First-principles data

compound	space group	system	functional	remark	result
MgZrN₂	R3̄m, rhombohedral	-	DFT-r2SCAN	-	shear modulus (VRH average) 134.5 GPa; aggregate Young's modulus Y (VRH) 326.9 GPa; elastic stiffness c11 449.6 GPa; elastic stiffness c12 102.0 GPa; elastic stiffness c13 67.45 GPa; elastic stiffness c33 363.7 GPa
CdZn5Se6	R3m	-	r2SCAN+rVV10	-	formation energy per atom -0.79 eV per atom
Cu₂HgSiS₄	I4̄2m, tetragonal	-	DFT-r2SCAN	-	formation energy per atom -0.51 eV per atom
titanium mononitride	-	+2.4% equibiaxial strain in (111), other strain components zero	DFT-r2SCAN	-	resistivity–mean free path product in the basal plane 6.339 10⁻¹⁶ Ω m²; ρ0λ along c 6.033 10⁻¹⁶ Ω m²; total energy per atom referenced to zero strain 22.99 meV/atom; average in-plane stress (tensile positive) 15.39 GPa
TiMoCu	P4/nmm, tetragonal	-	DFT-PBEsol	-	softest optical mode frequency at q = 0 (negative if unstable) 119.0 cm-1
K₃ZnF₆	P1̄, triclinic	under biaxial strain of +1.5% in the (001) plane	DFT-HSE06	doubtful: a missing or small moment may come from starting with too little spin, or none	DOS within ~0.2 eV of EF 0.561 states/eV per atom
LuCuO2	P63/mmc	-	SevenNet-l3i5 (machine-learned potential)	without LO-TO splitting	highest optical phonon frequency at Γ 726 cm-1
Mn₂Ni₃Cu	P4/mmm, tetragonal	lattice fixed to that of Mn₂Pd₃Cu	HSEsol	doubtful: it relaxed to a cell whose proportions differ from the given one's by over 8%	calculated bandgap 0.00 eV
Ag3Sb	Pmmn	+2.25% biaxial strain in the (010) plane, other dimensions held	DFT-PBEsol	-	softest optical mode frequency at q = 0 (negative if unstable) 45.57 cm-1
TiZr₂N	Immm, orthorhombic	lattice fixed to that of HfZr₂N	DFT-PBEsol	without LO-TO splitting	highest optical phonon frequency at Γ 565 cm-1
Na₂YBiO₄	P2/m, monoclinic	at a pressure of 2.5 GPa	DFT-r2SCAN	-	softest optical mode frequency at q = 0 (negative if unstable) 54.35 cm-1; direction-averaged optical dielectric constant 4.202; n_avg (long-wavelength limit, mean over directions) 2.050
SnGe₅	P3m1, trigonal	at a pressure of 4.5 GPa	GFN1-xTB (tight binding)	-	softest optical mode frequency at q = 0 (negative if unstable) 27.93 cm-1
Al₄P₃Sb	Amm2, orthorhombic	-	DFT (LDA)	-	average volume per atom 21.9 A^3/atom
Ag₂PbBr₄	C2/m, monoclinic	-	GFN1-xTB (tight binding)	doubtful: it relaxed to a cell whose proportions differ from the given one's by over 8%	directional harmonic mean hole mass ⟨1/mh*⟩⁻¹ 1.519 m_0; shear modulus (VRH average) 8.46 GPa; aggregate Young's modulus Y (VRH) 23.22 GPa; νH 0.372; isotropic aggregate VP 2.666 km s⁻¹
SrPdZnAl2	I4mm	-	r2SCAN-L	-	average volume per atom 20.4 A^3/atom
K₃NbO₄	I4/mmm, tetragonal	-	optB88-vdW	doubtful	effective mass of electrons 0.42 m_0